{"compound": "Cs2KSn2F7", "space_group": "C2/m", "method": "DFT-HSE06", "calculated band gap [eV]": 4.3}